Sc2MnAg (space group P4/mmm)
functional: r²SCAN
λ_dip (reflectance): 450 nm
reflectivity at the dip wavelength: 36 %